Computed values

compound, case, theory, remark, result
amorphous HfO2 with 6.7 OH per nm², "reaction O-H* + Hf(NEtMe)4 → O-Hf(NEtMe)3* + HNEtMe (Hf(NEtMe)4 = tetrakis(ethylmethylamido)hafnium) at a full inhibitor layer of butanethiol (bound by BuSH + OH* → C4H9S* + H2O; 3.3 per nm²), 1.19 nm² cell, gas at 10 Pa", transition-state theory on optB88-vdW//r2SCAN+rVV10, "not checked against measurements; from a constrained structure, not a true saddle; one patch of a glass that a learned potential made; with estimated vibrations", "log10 of the first-order rate constant for reaction of the adsorbed species, in s⁻¹, at 250 °C -4.2"
"hydroxylated (-111) surface of monoclinic ZrO2, with 4.5 bridging OH groups per nm²", "reaction O-[C3H9Si]* + Zr(NMe2)4 → O-Zr(NMe2)3* + [C3H9Si]NMe2 (Zr(NMe2)4 = tetrakis(dimethylamido)zirconium) at a full inhibitor layer of (dimethylamino)trimethylsilane (bound by SiMe3(NMe2) + H* → SiC3H9* + C2H7N; 3.0 per nm²), 1.33 nm² supercell, gas pressure 10 Pa", transition-state theory on HSE06-D3(BJ)//r2SCAN+rVV10, "not checked against measurements; a higher saddle may lie on the way; from a constrained structure, not a true saddle; with estimated vibrations", "log10 of the first-order rate constant for reaction of the adsorbed species, in s⁻¹, at 250 °C -27.8"
a-Si3N4 surface bearing 4.3 NH2 groups and 4.3 NH groups per nm², "reaction [C2H3O2]* + Ru(cymene)(chd) → [C2H3O2]Ru(cymene)* + chd (Ru(cymene)(chd) = (1,3-cyclohexadiene)(p-cymene)ruthenium) at a full inhibitor layer of acetic acid (bound by AcOH + NH2* → C2H3O2* + NH3; 4.3 per nm²), less one molecule per cell,, 1.16 nm² supercell, gas pressure 10 Pa", transition-state theory on HSE06-D3(BJ)//r2SCAN+rVV10, "not checked against measurements; from a constrained structure, not a true saddle; its edge-sharing tetrahedra may be unusually reactive; one patch of a glass that a learned potential made; the slab has a lower form; the true top may be higher; with estimated vibrations", "log10 of the first-order rate constant for reaction of the adsorbed species, in s⁻¹, at 250 °C -17.6"
a-SiO2 with a surface OH coverage of 4.1 per nm², "reaction O-H* + RuO4 → O-RuO3(OH)* at a full inhibitor layer of trimethoxy(phenyl)silane (bound by SiPh(OMe)3 + H* → SiC8H11O2* + CH4O; 2.1 per nm²), 1.45 nm² supercell, gas pressure 10 Pa", transition-state theory on HSE06-D3(BJ)//r2SCAN+rVV10, not checked against measurements; one patch of a glass that a learned potential made; the slab has a lower form; with estimated vibrations, "log10 of the first-order rate constant for reaction of the adsorbed species, in s⁻¹, at 250 °C -3.3"
bare Ru(0001) slab, "reaction [C2H5O]* + HfI4 → I* + [C2H5O]HfI3 at a full inhibitor layer of ethanol (bound by EtOH → C2H5O* + ½ H2; 5.7 per nm²), less one molecule per cell,, 1.57 nm² supercell, gas pressure 10 Pa", transition-state theory on rev-vdW-DF2//r2SCAN+rVV10, "not checked against measurements; a lower path may exist; from a constrained structure, not a true saddle; the top may be a constrained point on the way into the layer; with estimated vibrations", "log10 of the first-order rate constant for reaction of the adsorbed species, in s⁻¹, at 250 °C 8.0"
amorphous Al2O3 with 7.2 OH per nm², "reaction O-[C5H15N2Si]* + MoO2Cl2 → O-MoOCl2(O[C5H15N2Si])* at a full inhibitor layer of tris(dimethylamino)(methyl)silane (bound by SiMe(NMe2)3 + H* → SiC5H15N2* + C2H7N; 1.8 per nm²), 1.11 nm² cell, gas at 10 Pa", transition-state theory on rev-vdW-DF2//r2SCAN+rVV10, not checked against measurements; one patch of a glass that a learned potential made; other bonds change too; the slab has a lower form; with estimated vibrations, "log10 of the first-order rate constant for reaction of the adsorbed species, in s⁻¹, at 400 °C 3.8"
bare TiN(100), "reaction Mo(PhEt)2 → Mo(PhEt)* + PhEt* (Mo(PhEt)2 = bis(ethylbenzene)molybdenum) at a full inhibitor layer of acetic acid (bound by AcOH → C2H3O2* + ½ H2; 5.6 per nm²), 1.78 nm² cell, gas at 10 Pa", transition-state theory on rev-vdW-DF2//r2SCAN+rVV10, "not checked against measurements; from a constrained structure, not a true saddle; its electronic state is in doubt; with estimated vibrations", "log10 of the first-order rate constant for reaction of the adsorbed species, in s⁻¹, at 250 °C -55.1"
amorphous TiO2 with 4.1 OH per nm², "reaction [C5H7O2]* + HfCl4 → Cl* + [C5H7O2]HfCl3* at a full inhibitor layer of acetylacetone (enol) (bound by Hacac + OH* → C5H7O2* + H2O; 2.0 per nm²), 1.46 nm² cell, gas at 10 Pa", transition-state theory on optB88-vdW//r2SCAN+rVV10, not checked against measurements; a higher saddle may lie on the way; one patch of a glass that a learned potential made; with estimated vibrations, "log10 of the first-order rate constant for reaction of the adsorbed species, in s⁻¹, at 250 °C 1.0"
"AlN(0001), with NH2 on three in four of the top Al atoms and NH3 on the rest", "reaction N-H* + Ru(PhEt)(Et-chd) → N-Ru(Et-chd)(PhEt·H)* (Ru(PhEt)(Et-chd) = (1-ethyl-1,4-cyclohexadiene)(ethylbenzene)ruthenium), 1.00 nm² cell, gas at 10 Pa", transition-state theory on rev-vdW-DF2//r2SCAN+rVV10, this method missed its lab check on sticking probabilities; a lower path may exist; crowded by its periodic images; the polar slab has an unscreened field; with estimated vibrations, "log10 of the first-order rate constant for reaction of the adsorbed species, in s⁻¹, at 250 °C -19.3"
bare Cu(111), "reaction SiMe3(OMe) → SiMe3* + OMe* (SiMe3(OMe) = methoxytrimethylsilane), 0.88 nm² cell, gas at 10 Pa", transition-state theory on optB88-vdW//r2SCAN+rVV10, r2SCAN+rVV10 missed its lab check on sticking probabilities; with estimated vibrations, "log10 of the first-order rate constant for reaction of the adsorbed species, in s⁻¹, at 250 °C -2.4"
bare W(110) slab, "reaction HfCp(NMe2)3 → Hf(C5H5)(NMe2)2* + NMe2* (HfCp(NMe2)3 = (cyclopentadienyl)tris(dimethylamido)hafnium) at a full inhibitor layer of ethanol (bound by EtOH → C2H5O* + ½ H2; 6.7 per nm²), less one molecule per cell,, 1.48 nm² supercell, gas pressure 10 Pa", transition-state theory on optB88-vdW//r2SCAN+rVV10, not checked against measurements; a higher saddle may lie on the way; an unconfirmed saddle; its electronic state is in doubt; the reference layer relaxed to a lower form; with estimated vibrations, "log10 of the first-order rate constant for reaction of the adsorbed species, in s⁻¹, at 250 °C -25.3"
a-Ta2O5 with a surface OH coverage of 4.7 per nm², "reaction [C4H12NSi]* + Ru(tmm)(CO)3 → [C4H12NSi]Ru(tmm)(CO)2* + CO (Ru(tmm)(CO)3 = tricarbonyl(trimethylenemethane)ruthenium) at a full inhibitor layer of bis(dimethylamino)dimethylsilane (bound by SiMe2(NMe2)2 + H* → SiC4H12N* + C2H7N; 3.1 per nm²), less one molecule per cell,, 1.27 nm² supercell, gas pressure 10 Pa", transition-state theory on rev-vdW-DF2//r2SCAN+rVV10, not checked against measurements; an unconfirmed saddle; one patch of a glass that a learned potential made; the slab has a lower form; with estimated vibrations, "log10 of the first-order rate constant for reaction of the adsorbed species, in s⁻¹, at 250 °C -4.7"